FeCuPd8Pt [Cm] by EAM (force field) → atomic volume 14.2 Å³/atom
ordered Mg$_{4}$Ta$_{1.5}$Nb$_{0.5}$O$_{9}$ [P3, No. 143] by HSE06 hybrid DFT → D$_{calc}$ 5.763 g/cc, mean NN distance 1.961 Å, unit-cell edge length a 5.152 Å, c 14.02 Å, mean nearest-neighbour (NN) distance of tantalum for a coordination number of 6 2.004 Å, mean nearest-neighbour (NN) distance of niobium for a coordination number of 6 2.003 Å